TiO2 (Pnma), (0 1 0) surface, t_film = 7.5 Å | PBEsol | average distance from each atom to its closest neighbor: 1.810 Å | separation of the film's two opposite outermost atomic planes: 6.015 Å | minimum atomic pair distance r_min: 1.805 Å
ordered Sn0.25Si0.75 (Pmn21), (1 0 0) surface, H-terminated 6.0 Å slab | r²SCAN | VBM depth below vacuum: 4.94 eV
L11 NiCu, gold substitutional on copper, 25% Au doping | PBEsol | D(E) averaged from about 0.4 eV below to about 0.4 eV above E_F: 1.188 states/eV per atom | largest local magnetic moment (spin contribution): 0.283 μ_B
ScInF6 (R-3) | PBEsol (remark: doubtful) | a: 5.631 Å
Nb2C (Pnma), (100) surface, 10.9 Å film | PBEsol | work function Φ: 3.37 eV
Cd2Sn4S3Se3 (P2/m) | PBEsol | a: 7.066 Å | cell parameter along the b axis: 4.082 Å | c lattice constant: 9.853 Å | density: 6.035 g/cm3 | average distance from each atom to its closest neighbor: 2.825 Å | cell angle beta (conventional cell): 90.04 degrees
Zn4SSeTe2 (P3m1), boron substitutional on zinc (next to 1 S and 3 Te), sublattice concentration 1/16 | PBE0 | calculated maximum gap around the Fermi energy: 1.419 eV | calculated energy separation between the highest filled and lowest empty states: 0.000 eV
BiSbTe3 (R3m), nanosheet, 2-layer | PBE+D3(BJ) (remark: doubtful) | VBM depth below vacuum: 4.76 eV
SnSiO4 (P-421m), (100) surface, 4.5 Å film | PBE | VBM depth below vacuum: 7.92 eV
In2GaSb3Te9, sheet | PBEsol (remark: doubtful) | VBM depth below vacuum: 4.76 eV
YScAlN3 (P3m1), (11-20) surface, 6.3 Å film | LDA | VBM depth below vacuum: 3.64 eV
CaZnF4 (I41/a), neutral F vacancy, 24-atom cell | PBEsol | net spin magnetic moment per cell: 1 μ_B | largest local magnetic moment (spin contribution): 0.267 μ_B
B20 AuBe, (0 0 1) surface, t_film = 9.3 Å | r²SCAN (remark: doubtful) | D(E) averaged from about 0.2 eV below to about 0.2 eV above E_F: 0.255 states/eV per atom
LaMg4Si3 (P4/mmm), Sb substituting for Si (8-fold site), 1 in 12 | PBEsol | a: 4.429 Å | c lattice constant: 8.743 Å | average bond length at the dopant site (8 nearest neighbors): 2.873 Å | change in average atomic volume: 2.064 %
HfZr3O8 (P1) | MACE-MPA-0+D3(BJ) (machine-learned potential) | volume per atom: 11.5 Å³/atom
ordered MoS0.5Se1.5 (Pmn21), nanosheet, 2-layer | HSE06@PBE | calculated lowest direct band-gap energy E_dir: 1.750 eV